| Formula | Symmetry | Case | Functional | Remark | Result | observed |
|---|---|---|---|---|---|---|
| ZnAlAsSe | R3m | - | DFT (r2SCAN) | - | electronic permittivity by r2SCAN 7.28 | - |
| Cu13Al2SnS16 | I-42m | - | DFT (r2SCAN) | - | shear modulus 24 GPa; Young's modulus 67 GPa | - |
| LiHfZrIr2CuSn2 | R3m | temperature: 600, bands: hse06, carriers: holes, doping: 19 | phonons at Γ and the response to a field (r2SCAN+rVV10) | - | static permittivity, as AMSET was given it 35.5; polar phonon's effective energy 18 meV | - |
| Au2SbAsTe2 | P21/c | temperature: 300 | r2SCAN+rVV10 | - | lattice thermal conductivity in its best direction at 300 K by the Boltzmann equation in r2SCAN 3.35 W/(m K); mean lattice thermal conductivity with one isotope of each element at 300 K by the Boltzmann equation in r2SCAN 2.43 W/(m K); share of the heat-carrying phonons' scattering that is by four-phonon collisions at 300 K by the Boltzmann equation in r2SCAN 9.1 %; free path beyond which half of the heat is carried at 300 K by the Boltzmann equation in r2SCAN 46.3 nm; lattice thermal conductivity along a at 300 K by the Boltzmann equation in r2SCAN 2.62 W/(m K); lattice thermal conductivity along b at 300 K by the Boltzmann equation in r2SCAN 1.42 W/(m K) | - |
| AlPO4 (10-1) surface | P21 | - | r2SCAN+rVV10 | - | surface energy 1.1 J/m² | - |
| Fe5O6 | P21 | gap: HSE06, wavelength: 589, thickness: 30 | r2SCAN+U with independent particles and HSE06's gap, at long wavelengths | - | long-wave refractive index by independent particles 2.44; long-wave birefringence by independent particles 0.261 | - |
| α-PbO2-type ZnF2 | - | - | fully quasi-harmonic phonons in HSE06 (with r2SCAN's k-mesh correction) | - | mean linear thermal expansion at 300 K in the full quasi-harmonic approximation by HSE06 12.4 10⁻⁶/K | ZnF2 (P42/mnm): linear thermal expansion coefficient = 9.8 10⁻⁶/K |
| Mg2Pd3O8 (100) surface | C2/m | - | r2SCAN+rVV10 | - | surface energy 0.8 J/m² | - |
| MgAl2Te4 | I-4 | - | r2SCAN+rVV10 | - | bulk modulus 32 GPa | - |
| ZrAuIn | F-43m | temperature: 300 | DFT (r2SCAN) | - | lattice thermal conductivity in its best direction at 300 K by the Boltzmann equation in r2SCAN 12.73 W/(m K); mean lattice thermal conductivity with one isotope of each element at 300 K by the Boltzmann equation in r2SCAN 12.84 W/(m K); share of the heat-carrying phonons' scattering that is by four-phonon collisions at 300 K by the Boltzmann equation in r2SCAN 6.0 %; free path beyond which half of the heat is carried at 300 K by the Boltzmann equation in r2SCAN 72.3 nm; lattice thermal conductivity along a at 300 K by the Boltzmann equation in r2SCAN 12.73 W/(m K); lattice thermal conductivity along b at 300 K by the Boltzmann equation in r2SCAN 12.73 W/(m K) | - |
| ZnSnSe3 | C2221 | wavelength: 470, thickness: 400, diameter: 20, bias: 0.8, gap: HSE06, bands: semilocal | a photodiode's simulation (drift-diffusion, with HSE06's gap and AMSET on r2SCAN's bands) | - | photodiode bandwidth 35.62 GHz; quantum efficiency at 470 nm 100 %; bandwidth-efficiency product 35.59 GHz; saturation current density 5740.1 A/cm² | - |
| Tb2Ir2Ge | C2/c | - | DFT (r2SCAN) | - | resistivity at 300 K 111 μΩ cm | - |
| LuBi3O6 | R3 | - | HSEsol | - | calculated least direct gap 3.43 eV; density 9.79 g/cm³; energy above competing phases 73 meV/atom | - |
| CaP4 | P21/c | - | DFT (r2SCAN) | - | net moment 0.0 μB per atom | - |
| ZnBeTe2 | P3m1 | temperature: 300 | hybrid DFT (HSE06) | - | lattice thermal conductivity along c at 300 K by the Boltzmann equation in HSE06 8.74 W/(m K); rise in the lattice thermal conductivity in HSE06 at 300 K with one isotope of each element 9.2 % | - |
| Zn2Mo3O8 | P63mc | - | r2SCAN+U | - | share of the heat-carrying phonons' scattering that is by four-phonon collisions at 300 K by the Boltzmann equation in r2SCAN+U 4.8 % | - |
| LaBiTe | P4/nmm | - | r2SCAN+D4 | - | net moment 0.0 μB per atom | - |
| PrAc2RhO7 | Cmcm | - | an independent-particle absorption spectrum (r2SCAN, shifted to HSE06's gap) | by direct transitions alone, 0.12 eV above the indirect gap | photon energy at which absorption reaches 1 per μm 1.25 eV | - |
| Si11As4 | F-43m | carriers: both | a model fitted to full electron-phonon transport (PBEsol, on bands fitted to HSE06's, with spin-orbit coupling) | - | best power factor with electrons, as a mean over directions, by a model fitted to full matrix elements 74 μW/(cm K²); best power factor with holes, as a mean over directions, by a model fitted to full matrix elements 44 μW/(cm K²) | - |
| wulfenite (PbMoO4) | - | - | r2SCAN with independent particles and HSE06's gap, at 589 nm | - | birefringence at 589 nm, if that lies below the direct gap 0.107; refractive index at 589 nm, if that lies below the direct gap 2.36 | - |
| MgAg7 | Fm-3m | - | DFT (r2SCAN) | - | net moment 0.0 μB per atom | - |
| BeAl4S7 | C2/m | - | DD-RSH-CAM | - | calculated band gap 1.9 eV | - |
| SnNb2Te4 | P21/c | - | r2SCAN+rVV10 | - | shear modulus 24 GPa; Young's modulus 60 GPa | - |
| Ca3YMg2C6P4 | P3m1 | spin-orbit: if heavy | phonons alone in r2SCAN, at 300 K | - | phonon-limited resistivity at 300 K in r2SCAN, with any correction for spin-orbit coupling 16.12 μΩ cm; mean free path of electrons at 300 K in r2SCAN, with any correction for spin-orbit coupling 32.7 nm | - |